DFT-r2SCAN run on PtRhGe2 (space group Pmn21) finished: closest Pt–Ge contact distance = 2.46 angstrom, closest Rh–Ge contact distance = 2.48 angstrom
DFT-r2SCAN run on ScZr5Al2 (space group Pbam) finished: closest Zr–Al contact distance = 3.07 angstrom, shortest Zr–Zr distance = 3.08 angstrom, closest Sc–Al contact distance = 3.09 angstrom
DFT-r2SCAN run on Pt6NiCr (space group P4/mmm) finished: closest Ni–Pt contact distance = 2.73 angstrom, shortest Pt–Pt distance = 2.73 angstrom, closest Cr–Pt contact distance = 2.74 angstrom
DFT-r2SCAN run on Pd5SbAs (space group P4/mmm) finished: closest Pd–As contact distance = 2.51 angstrom, closest Pd–Sb contact distance = 2.86 angstrom
DFT-r2SCAN run on Sc2Ni (space group Pnma) finished: closest Sc–Ni contact distance = 2.51 angstrom
DFT-r2SCAN run on In2Pd3IrLa2 (space group P3m1) finished: closest Ir–In contact distance = 2.73 angstrom, closest Pd–In contact distance = 2.76 angstrom, closest La–Ir contact distance = 2.97 angstrom, closest La–Pd contact distance = 3.07 angstrom
DFT-r2SCAN run on Ga9In2Sr3 (space group Immm) finished: shortest Ga–Ga distance = 2.59 angstrom, closest In–Ga contact distance = 2.83 angstrom, closest Sr–Ga contact distance = 3.29 angstrom
DFT-r2SCAN run on CrAl7 (space group Fm-3m) finished: shortest Al–Al distance = 2.80 angstrom, closest Cr–Al contact distance = 2.80 angstrom
DFT-r2SCAN run on Al3Zn4AgCa2 (space group P-4m2) finished: closest Zn–Al contact distance = 2.50 angstrom, closest Ag–Zn contact distance = 2.62 angstrom, closest Ca–Zn contact distance = 3.21 angstrom
r2SCAN+rVV10 run on PaTl5S6 (space group C2/m) finished: closest Pa–S contact distance = 2.66 angstrom, closest Tl–S contact distance = 2.87 angstrom
r2SCAN+U run on olivine CoLiAsO4 finished: closest As–O contact distance = 1.67 angstrom, closest Co–O contact distance = 2.06 angstrom, closest Li–O contact distance = 2.11 angstrom
DFT-r2SCAN run on NiPdSn (space group P21/m) finished: closest Ni–Sn contact distance = 2.55 angstrom, closest Pd–Sn contact distance = 2.70 angstrom
DFT-r2SCAN run on PtNi8As2 (space group Cm) finished: closest Ni–As contact distance = 2.28 angstrom, closest Ni–Pt contact distance = 2.51 angstrom
DFT-r2SCAN run on Al3Ni3Zr2Sc (space group Amm2) finished: closest Ni–Al contact distance = 2.43 angstrom, closest Zr–Ni contact distance = 2.69 angstrom, closest Sc–Ni contact distance = 2.72 angstrom
DFT-r2SCAN run on BiZn4Ag8 (space group I4/mmm) finished: shortest Zn–Zn distance = 2.61 angstrom, closest Ag–Zn contact distance = 2.69 angstrom, shortest Ag–Ag distance = 2.78 angstrom, closest Ag–Bi contact distance = 3.27 angstrom
r2SCAN+rVV10 run on Bi3AsTe2 (space group C2/c) finished: closest Bi–As contact distance = 2.94 angstrom, closest Bi–Te contact distance = 3.11 angstrom
r2SCAN+rVV10 run on Hg2TcBr8 (space group C2/m) finished: closest Tc–Br contact distance = 2.52 angstrom, closest Hg–Br contact distance = 2.70 angstrom
DFT-r2SCAN run on Al4Ga3InCa2 (space group P-4m2) finished: closest Ga–Al contact distance = 2.47 angstrom, closest In–Al contact distance = 2.69 angstrom, closest Ca–Al contact distance = 3.33 angstrom
r2SCAN+rVV10 run on C12H16OSe2 (space group P-1) finished: closest C–H contact distance = 1.08 angstrom, shortest C–C distance = 1.39 angstrom, closest C–O contact distance = 1.41 angstrom, closest C–Se contact distance = 1.97 angstrom
r2SCAN+U run on Ac5W2O12 (space group P1) finished: closest W–O contact distance = 1.90 angstrom, closest Ac–O contact distance = 2.51 angstrom
DFT-r2SCAN run on Cr2N (space group Pbcn) finished: closest Cr–N contact distance = 1.97 angstrom
DFT-r2SCAN run on ZnPdCa3 (space group P21/m) finished: shortest Zn–Zn distance = 2.45 angstrom, closest Ca–Pd contact distance = 3.00 angstrom
DFT-r2SCAN run on Rh2RuYC (space group P4/mmm) finished: closest Ru–C contact distance = 2.06 angstrom, closest Rh–C contact distance = 2.08 angstrom, closest Y–Rh contact distance = 2.93 angstrom
DFT-r2SCAN run on NbSc5C4 (space group C2/m) finished: closest Sc–C contact distance = 2.23 angstrom, closest Nb–C contact distance = 2.28 angstrom